- MgCd3S4 [R3m]: HSE calculated band gap 2.5 eV
- InSiGe2C3N [Pm, monoclinic], lattice parameters set to GaSiGe2C3N values: optB86b-vdW calculated band gap 2.1 eV
- Rb4HfSe4 [I-42m, tetragonal], lattice parameters set to Rb4HfS4 values: HSE calculated band gap 3.1 eV
- InAlS3 [P63/mmc, hexagonal], (10-10) in-plane biaxial strain of +1%: GGA-PBEsol lattice constant c 15.36 Å, density 3.837 g/cm³, mean distance to the nearest neighbour 2.421 Å, shortest distance from S to its first shell of neighbours 2.266 Å, longest distance from S to its first shell of neighbours 2.664 Å, strain normal to the (10-10) plane -1.075 %
- CoNiInSb [Pmma, orthorhombic], (100) in-plane biaxial strain of -1.5%: DFT-LDA (remark: doubtful) volume 16 Å³/atom
- Ti2FeCo2 [Immm, orthorhombic], under uniaxial strain of +2% in the [001] direction: vdW-DF2 magnetic moment 0.2 μB/atom
- RbKNaSb [P-6m2, hexagonal]: DFT-LDA formation energy -0.5 eV/atom
- Mn2RhSe4 [C2/m, monoclinic], ↑↑↓ spin order: HSE largest spin moment on one atom 3.991 μB